| crystal | symmetry | case | functional | remark | EA [eV] | measured |
|---|---|---|---|---|---|---|
| CdZnO2 | R3m | (11-20) surface, 5.0 Å film | GGA-PBEsol | - | 4.66 | - |
| cinnabar (HgS) | P3221 | (10-10) surface, 4.8 Å film | GGA-PBEsol | doubtful: a label or description may not fit the structure that was computed | 4.63 | - |
| corundum-type In2O3 | R-3c | (0001) surface, 4.8 Å film | LDA | - | 4.72 | In2O3 (Ia-3): electron affinity 4.45 eV |
| monoclinic ZrO₂ | P2₁/c, No. 14 | (100) facet, 15.2-Å-thick slab | GGA-PBEsol | - | 3.86 | ZrO2 (phase not stated): electron affinity 2.4 eV |
| α-quartz SiO₂ | - | (0001) facet, 7.4-Å-thick slab | GGA-PBE | - | 4.91 | SiO2 (phase not stated): electron affinity 0.9 eV |
| AuInTe2 | P3m1 | (11-20) surface, 4.5 Å film | LDA | - | 3.88 | - |
| In3PSb2 | P3m1 | (11-20) surface, 6.7 Å film | GGA-PBE | - | 4.30 | - |
| SnSSe | P3̄m1, No. 164 | free-standing 2D crystal, 3-layer-thick film | PBE+D3(BJ) | doubtful | 5.42 | - |
| cubic Rb₂S | - | (111) facet, 13.6-Å-thick slab | HSE06@PBE | - | 0.98 | - |
| GeSi5 | Imm2 | (100) surface, 7.7 Å film, hydrogen-capped | HSEsol | - | 3.32 | - |
| GeSnO₄ | Cmmm, No. 65 | (010) facet, 13.3-Å-thick slab | rev-vdW-DF2 | - | 6.55 | - |
| Ga₂AlSb₃ | I4̄m2, No. 119 | (100) facet, 8.8-Å-thick slab | r²SCAN | - | 3.99 | - |
| CdZnSe₂ | P3m1, No. 156 | (112̄0) facet, 10.3-Å-thick slab | HSE06@PBE | - | 3.92 | - |
| Ga₂PSb | Pmn2₁, No. 31 | (100) facet, 4.1-Å-thick slab | PBE+D3(BJ) | - | 3.72 | - |
| NaSc₂AgO₄ | C2/m, No. 12 | (010) facet, 4.8-Å-thick slab | LDA | - | 2.67 | - |
| WMoSe4 | Pm | sheet, 2 layers | PBE+D3(BJ) | doubtful | 3.85 | - |